First-principles data

BaAgAl2 (space group R-3m, #166) by DFT-r2SCAN → ε″ (interband, 0.5 eV) 26, ε″ (interband, 0.75 eV) 17, ε″ (interband, 1 eV) 16, ε″ (interband, 1.25 eV) 14, ε″ (interband, 1.5 eV) 13, ε″ (interband, 2 eV) 9.8
LaRh2Ge (space group Cmcm, #63) by DFT-r2SCAN → ε″ (interband, 3 eV) 16, ε″ (interband, 5 eV) 7.5
Zr4IrPd (space group Cmmm, #65) by DFT-r2SCAN → ε″ (interband, 3 eV) 15, ε″ (interband, 5 eV) 13
Ca2IrPt3Al4 (space group P-4m2, #115) by DFT-r2SCAN → ε″ (interband, 0.5 eV) 71, ε″ (interband, 0.75 eV) 61, ε″ (interband, 1 eV) 40, ε″ (interband, 1.25 eV) 32, ε″ (interband, 1.5 eV) 28, ε″ (interband, 2 eV) 16
La2Pd3Ge2 (space group C2/m, #12) by DFT-r2SCAN → ε″ (interband, 3 eV) 14, ε″ (interband, 5 eV) 7.8
YCoAl4 (space group Pmma, #51) by DFT-r2SCAN → ε″ (interband, 3 eV) 19, ε″ (interband, 5 eV) 8.6
Ba2SrAl2Sn2 (space group Immm) by DFT-r2SCAN → ε″ (interband, 3 eV) 13, ε″ (interband, 5 eV) 4.9
HfTaW (space group Imma, #74) by DFT-r2SCAN → ε″ (interband, 3 eV) 21, ε″ (interband, 5 eV) 9.9
Ag7Se (space group Fm-3m, #225) by DFT-r2SCAN → ε″ (interband, 0.5 eV) 35, ε″ (interband, 0.75 eV) 70, ε″ (interband, 1 eV) 45, ε″ (interband, 1.25 eV) 34, ε″ (interband, 1.5 eV) 35, ε″ (interband, 2 eV) 13
C16H8Cl3Cu2N4S4Se4 (space group P-1, #2) by r2SCAN+rVV10 → ε″ (interband, 0.5 eV) 0.74, ε″ (interband, 0.75 eV) 0.41, ε″ (interband, 1 eV) 0.43, ε″ (interband, 1.25 eV) 1.8, ε″ (interband, 1.5 eV) 2.0, ε″ (interband, 2 eV) 2.0
Sc4MgC2S (space group P-6m2) by DFT-r2SCAN → ε″ (interband, 0.5 eV) 19, ε″ (interband, 0.75 eV) 14, ε″ (interband, 1 eV) 8.5, ε″ (interband, 1.25 eV) 5.9, ε″ (interband, 1.5 eV) 5.6, ε″ (interband, 2 eV) 12
Ti2TaRh (space group P4/mmm, #123) by DFT-r2SCAN → ε″ (interband, 3 eV) 18, ε″ (interband, 5 eV) 11
Mg5GaSn4 (space group P4/mmm, #123) by DFT-r2SCAN → ε″ (interband, 3 eV) 11, ε″ (interband, 5 eV) 2.0
NiRuZnGe (space group F-43m) by DFT-r2SCAN → ε″ (interband, 0.5 eV) 48, ε″ (interband, 0.75 eV) 29, ε″ (interband, 1 eV) 22, ε″ (interband, 1.25 eV) 20, ε″ (interband, 1.5 eV) 17, ε″ (interband, 2 eV) 18
TaNb4Ni4P4 (space group I4/m) by DFT-r2SCAN → ε″ (interband, 3 eV) 18, ε″ (interband, 5 eV) 11
La2Ir3PtAl4 (space group P-4m2, #115) by DFT-r2SCAN → ε″ (interband, 0.5 eV) 53, ε″ (interband, 0.75 eV) 37, ε″ (interband, 1 eV) 32, ε″ (interband, 1.25 eV) 25, ε″ (interband, 1.5 eV) 24, ε″ (interband, 2 eV) 17